Calculated properties

Crystal, Space group, Theory, Result
C3Mo2NTi2, Cmmm, r2SCAN meta-GGA, enthalpy of formation -0.70 eV atom⁻¹
AgNbNi, P63/mmc, MACE-MPA-0 (machine-learned potential), c44 29.43 GPa; Poisson's ratio (Hill) 0.368; longitudinal wave speed cL in a polycrystal 5.139 km s⁻¹; vt (polycrystal) 2.349 km s⁻¹; θD from the mean sound velocity 318.6 K
Pt3IrSi2, P-4m2, PET-MAD-S 1.6 (machine-learned potential), enthalpy of formation -0.77 eV atom⁻¹
Sc2O2S, P-3m1, GGA-PBEsol, static εr 18.3